{"formula": "trigonal Rb₂W₃O₁₂Te", "sg": "P31c, No. 159", "xc": "r²SCAN", "root-mean-square displacement of rubidium along the c axis at 298 K [Å]": 0.162, "rms thermal displacement of Rb atoms normal to the c axis at 298 K [Å]": 0.187, "root-mean-square displacement of tungsten along the c axis at 298 K [Å]": 0.097, "rms thermal displacement of W atoms normal to the c axis at 298 K [Å]": 0.073, "root-mean-square displacement of tellurium along the c axis at 298 K [Å]": 0.085, "rms thermal displacement of Te atoms normal to the c axis at 298 K [Å]": 0.092}
{"formula": "monoclinic InPt", "sg": "C2/m, No. 12", "xc": "r²SCAN", "root-mean-square displacement of platinum atoms along a at 298 K [Å]": 0.089, "Pt rms displacement from equilibrium along b, ⟨u_b²⟩^(1/2), at 298 K [Å]": 0.087, "root-mean-square displacement of platinum along the c axis at 298 K [Å]": 0.085, "root-mean-square displacement of indium atoms along a at 298 K [Å]": 0.085, "In rms displacement from equilibrium along b, ⟨u_b²⟩^(1/2), at 298 K [Å]": 0.083, "root-mean-square displacement of indium along the c axis at 298 K [Å]": 0.090}
{"formula": "orthorhombic NiK₂As₂", "sg": "Cmcm, No. 63", "xc": "r2SCAN+rVV10", "root-mean-square displacement of potassium atoms along a at 298 K [Å]": 0.153, "K rms displacement from equilibrium along b, ⟨u_b²⟩^(1/2), at 298 K [Å]": 0.163, "root-mean-square displacement of potassium along the c axis at 298 K [Å]": 0.141, "root-mean-square displacement of nickel atoms along a at 298 K [Å]": 0.157, "Ni rms displacement from equilibrium along b, ⟨u_b²⟩^(1/2), at 298 K [Å]": 0.114, "root-mean-square displacement of nickel along the c axis at 298 K [Å]": 0.107}
{"formula": "Gd2Mo3O12", "sg": "C2/c", "xc": "r²SCAN", "root-mean-square displacement of oxygen atoms along a at 298 K [Å]": 0.106, "O rms displacement from equilibrium along b, ⟨u_b²⟩^(1/2), at 298 K [Å]": 0.107, "root-mean-square displacement of oxygen along the c axis at 298 K [Å]": 0.111}
{"formula": "monoclinic K₃BS₃", "sg": "P2₁/c, No. 14", "xc": "r2SCAN+rVV10", "root-mean-square displacement of sulfur atoms along a at 298 K [Å]": 0.152, "S rms displacement from equilibrium along b, ⟨u_b²⟩^(1/2), at 298 K [Å]": 0.148, "root-mean-square displacement of sulfur along the c axis at 298 K [Å]": 0.139}
{"formula": "monoclinic ordered BaAs₀.₅P₀.₅", "sg": "Cm, No. 8", "xc": "r2SCAN+rVV10", "root-mean-square displacement of phosphorus atoms along a at 298 K [Å]": 0.111, "P rms displacement from equilibrium along b, ⟨u_b²⟩^(1/2), at 298 K [Å]": 0.119, "root-mean-square displacement of phosphorus along the c axis at 298 K [Å]": 0.120}
{"formula": "orthorhombic MgP₂", "sg": "Pna2₁, No. 33", "xc": "r²SCAN", "root-mean-square displacement of magnesium atoms along a at 298 K [Å]": 0.108, "Mg rms displacement from equilibrium along b, ⟨u_b²⟩^(1/2), at 298 K [Å]": 0.109, "root-mean-square displacement of magnesium along the c axis at 298 K [Å]": 0.112, "root-mean-square displacement of phosphorus atoms along a at 298 K [Å]": 0.103, "P rms displacement from equilibrium along b, ⟨u_b²⟩^(1/2), at 298 K [Å]": 0.100, "root-mean-square displacement of phosphorus along the c axis at 298 K [Å]": 0.102}
{"formula": "SrY2Si3O10", "sg": "P-1", "xc": "r²SCAN", "root-mean-square displacement of strontium atoms along a at 298 K [Å]": 0.083, "Sr rms displacement from equilibrium along b, ⟨u_b²⟩^(1/2), at 298 K [Å]": 0.086, "root-mean-square displacement of strontium along the c axis at 298 K [Å]": 0.084, "root-mean-square displacement of yttrium atoms along a at 298 K [Å]": 0.072, "Y rms displacement from equilibrium along b, ⟨u_b²⟩^(1/2), at 298 K [Å]": 0.072, "root-mean-square displacement of yttrium along the c axis at 298 K [Å]": 0.072}
{"formula": "hexagonal PbAgEr", "sg": "P6̄2m, No. 189", "xc": "r²SCAN", "root-mean-square displacement of erbium along the c axis at 298 K [Å]": 0.094, "rms thermal displacement of Er atoms normal to the c axis at 298 K [Å]": 0.105, "root-mean-square displacement of silver along the c axis at 298 K [Å]": 0.163, "rms thermal displacement of Ag atoms normal to the c axis at 298 K [Å]": 0.118, "root-mean-square displacement of lead along the c axis at 298 K [Å]": 0.096, "rms thermal displacement of Pb atoms normal to the c axis at 298 K [Å]": 0.109}
{"formula": "orthorhombic Ga₂Sr₅N₄", "sg": "Cmce, No. 64", "xc": "r²SCAN", "root-mean-square displacement of strontium atoms along a at 298 K [Å]": 0.097, "Sr rms displacement from equilibrium along b, ⟨u_b²⟩^(1/2), at 298 K [Å]": 0.094, "root-mean-square displacement of strontium along the c axis at 298 K [Å]": 0.098, "root-mean-square displacement of gallium atoms along a at 298 K [Å]": 0.128, "Ga rms displacement from equilibrium along b, ⟨u_b²⟩^(1/2), at 298 K [Å]": 0.080, "root-mean-square displacement of gallium along the c axis at 298 K [Å]": 0.087}
{"formula": "tetragonal MnNaP", "sg": "P4/nmm, No. 129", "xc": "r²SCAN", "root-mean-square displacement of sodium along the c axis at 298 K [Å]": 0.115, "rms thermal displacement of Na atoms normal to the c axis at 298 K [Å]": 0.135, "root-mean-square displacement of manganese along the c axis at 298 K [Å]": 0.097, "rms thermal displacement of Mn atoms normal to the c axis at 298 K [Å]": 0.083, "root-mean-square displacement of phosphorus along the c axis at 298 K [Å]": 0.092, "rms thermal displacement of P atoms normal to the c axis at 298 K [Å]": 0.088}
{"formula": "monoclinic PtCu₂Er₂Ba₃O₁₀", "sg": "C2/m, No. 12", "xc": "r²SCAN", "root-mean-square displacement of copper atoms along a at 298 K [Å]": 0.069, "Cu rms displacement from equilibrium along b, ⟨u_b²⟩^(1/2), at 298 K [Å]": 0.069, "root-mean-square displacement of copper along the c axis at 298 K [Å]": 0.072, "root-mean-square displacement of platinum atoms along a at 298 K [Å]": 0.056, "Pt rms displacement from equilibrium along b, ⟨u_b²⟩^(1/2), at 298 K [Å]": 0.059, "root-mean-square displacement of platinum along the c axis at 298 K [Å]": 0.053}
{"formula": "monoclinic MoGa₂InO₆", "sg": "C2/c, No. 15", "xc": "r2SCAN+U", "root-mean-square displacement of indium atoms along a at 298 K [Å]": 0.080, "In rms displacement from equilibrium along b, ⟨u_b²⟩^(1/2), at 298 K [Å]": 0.061, "root-mean-square displacement of indium along the c axis at 298 K [Å]": 0.059, "root-mean-square displacement of gallium atoms along a at 298 K [Å]": 0.066, "Ga rms displacement from equilibrium along b, ⟨u_b²⟩^(1/2), at 298 K [Å]": 0.069, "root-mean-square displacement of gallium along the c axis at 298 K [Å]": 0.064}
{"formula": "monoclinic CeCa₄N₄", "sg": "C2/m, No. 12", "xc": "r²SCAN", "root-mean-square displacement of nitrogen atoms along a at 298 K [Å]": 0.095, "N rms displacement from equilibrium along b, ⟨u_b²⟩^(1/2), at 298 K [Å]": 0.091, "root-mean-square displacement of nitrogen along the c axis at 298 K [Å]": 0.092}
{"formula": "trigonal PtPdTeO₆", "sg": "P3̄1c, No. 163", "xc": "r²SCAN", "root-mean-square displacement of oxygen along the c axis at 298 K [Å]": 0.083, "rms thermal displacement of O atoms normal to the c axis at 298 K [Å]": 0.073}
{"formula": "orthorhombic PtCa₂O₄", "sg": "Cmmm, No. 65", "xc": "r²SCAN", "root-mean-square displacement of calcium atoms along a at 298 K [Å]": 0.083, "Ca rms displacement from equilibrium along b, ⟨u_b²⟩^(1/2), at 298 K [Å]": 0.089, "root-mean-square displacement of calcium along the c axis at 298 K [Å]": 0.070, "root-mean-square displacement of platinum atoms along a at 298 K [Å]": 0.068, "Pt rms displacement from equilibrium along b, ⟨u_b²⟩^(1/2), at 298 K [Å]": 0.059, "root-mean-square displacement of platinum along the c axis at 298 K [Å]": 0.050}
{"formula": "hexagonal Rb₂Si₄O₉", "sg": "P6₃/m, No. 176", "xc": "r²SCAN", "root-mean-square displacement of rubidium along the c axis at 298 K [Å]": 0.097, "rms thermal displacement of Rb atoms normal to the c axis at 298 K [Å]": 0.104, "root-mean-square displacement of silicon along the c axis at 298 K [Å]": 0.059, "rms thermal displacement of Si atoms normal to the c axis at 298 K [Å]": 0.060, "root-mean-square displacement of oxygen along the c axis at 298 K [Å]": 0.087, "rms thermal displacement of O atoms normal to the c axis at 298 K [Å]": 0.081}
{"formula": "hexagonal Tb₂OSeF₂", "sg": "P6₃/m, No. 176", "xc": "r²SCAN", "root-mean-square displacement of terbium along the c axis at 298 K [Å]": 0.064, "rms thermal displacement of Tb atoms normal to the c axis at 298 K [Å]": 0.069, "root-mean-square displacement of oxygen along the c axis at 298 K [Å]": 0.073, "rms thermal displacement of O atoms normal to the c axis at 298 K [Å]": 0.074, "root-mean-square displacement of selenium along the c axis at 298 K [Å]": 0.076, "rms thermal displacement of Se atoms normal to the c axis at 298 K [Å]": 0.077}
{"formula": "GeSiSe3", "sg": "C2/m", "xc": "r2SCAN+rVV10", "root-mean-square displacement of germanium atoms along a at 298 K [Å]": 0.128, "Ge rms displacement from equilibrium along b, ⟨u_b²⟩^(1/2), at 298 K [Å]": 0.140, "root-mean-square displacement of germanium along the c axis at 298 K [Å]": 0.155, "root-mean-square displacement of silicon atoms along a at 298 K [Å]": 0.106, "Si rms displacement from equilibrium along b, ⟨u_b²⟩^(1/2), at 298 K [Å]": 0.096, "root-mean-square displacement of silicon along the c axis at 298 K [Å]": 0.127}
{"formula": "CsPrZnTe3", "sg": "Cmcm", "xc": "r2SCAN+rVV10", "root-mean-square displacement of zinc atoms along a at 298 K [Å]": 0.141, "Zn rms displacement from equilibrium along b, ⟨u_b²⟩^(1/2), at 298 K [Å]": 0.153, "root-mean-square displacement of zinc along the c axis at 298 K [Å]": 0.126, "root-mean-square displacement of tellurium atoms along a at 298 K [Å]": 0.115, "Te rms displacement from equilibrium along b, ⟨u_b²⟩^(1/2), at 298 K [Å]": 0.130, "root-mean-square displacement of tellurium along the c axis at 298 K [Å]": 0.123}
{"formula": "CaFeOSe", "sg": "Pnma", "xc": "r²SCAN", "root-mean-square displacement of oxygen atoms along a at 298 K [Å]": 0.091, "O rms displacement from equilibrium along b, ⟨u_b²⟩^(1/2), at 298 K [Å]": 0.101, "root-mean-square displacement of oxygen along the c axis at 298 K [Å]": 0.096, "root-mean-square displacement of selenium atoms along a at 298 K [Å]": 0.089, "Se rms displacement from equilibrium along b, ⟨u_b²⟩^(1/2), at 298 K [Å]": 0.095, "root-mean-square displacement of selenium along the c axis at 298 K [Å]": 0.106}
{"formula": "orthorhombic CoRb₂O₃", "sg": "Cmce, No. 64", "xc": "r2SCAN+U", "root-mean-square displacement of oxygen atoms along a at 298 K [Å]": 0.124, "O rms displacement from equilibrium along b, ⟨u_b²⟩^(1/2), at 298 K [Å]": 0.135, "root-mean-square displacement of oxygen along the c axis at 298 K [Å]": 0.120}
{"formula": "SnNb₂C MAX phase", "xc": "r²SCAN", "root-mean-square displacement of niobium along the c axis at 298 K [Å]": 0.060, "rms thermal displacement of Nb atoms normal to the c axis at 298 K [Å]": 0.061, "root-mean-square displacement of tin along the c axis at 298 K [Å]": 0.060, "rms thermal displacement of Sn atoms normal to the c axis at 298 K [Å]": 0.080, "root-mean-square displacement of carbon along the c axis at 298 K [Å]": 0.074, "rms thermal displacement of C atoms normal to the c axis at 298 K [Å]": 0.069}
{"formula": "monoclinic Y₃GdO₆", "sg": "C2, No. 5", "xc": "r²SCAN", "root-mean-square displacement of oxygen atoms along a at 298 K [Å]": 0.075, "O rms displacement from equilibrium along b, ⟨u_b²⟩^(1/2), at 298 K [Å]": 0.075, "root-mean-square displacement of oxygen along the c axis at 298 K [Å]": 0.075}